Calculations on Y$_4$CoNi$_2$Ga [Pmm2] with GGA-PBEsol yield a mean interatomic distance between nickel and its 2 nearest neighbouring atoms of 2.484 Å.